Simulation summary

| crystal | system | functional | volume per cation site (TS) [Å^3] | calculated bandgap energy (at the transition state) [eV] |
|---|---|---|---|---|
| Sr-doped polar orthorhombic Hf0.5Zr0.5O2 (Pca2₁) with Sr on 3.12% of cation sites and charge-compensating vacancies on 1.56% of O sites | (001) epitaxial film, -2% biaxial strain, alloy modeled by one Zr16Hf15SrO63 SQS, polarization reversal of 32 formula units along the lowest path found without constraints | r2SCAN+rVV10 | 32.94 | 4.2 |